lead bismuth sulfide (Pb2Bi2S5), two-dimensional crystal, two monolayers stacked with a 180° twist, sulfur above sulfur by rev-vdW-DF2 → E_vac − E_VBM 6.36 eV
PbAt2, sheet, two layers, parallel, At over Pb by PBEsol+SOC → E_vac − E_VBM 5.14 eV